Calculated properties

[r2SCAN+U, scaled to measurement] NaSr3SbO6 (R-3c, rhombohedral): r2SCAN+U photon energy of the ²E_g → ⁴A_2g line of tetravalent manganese = 1.87 eV
[r2SCAN+U, scaled to measurement] AgTaO(SeO3)2 (Cmcm, orthorhombic): r2SCAN+U photon energy of the ²E_g → ⁴A_2g line of tetravalent manganese = 1.83 eV
[r2SCAN+U, scaled to measurement] InAlO3 (Pnma): r2SCAN+U photon energy of the ²E_g → ⁴A_2g line of tetravalent manganese = 1.84 eV
[r2SCAN+U, scaled to measurement] MgInAlO4 (P2/m): r2SCAN+U photon energy of the ²E_g → ⁴A_2g line of tetravalent manganese = 1.92 eV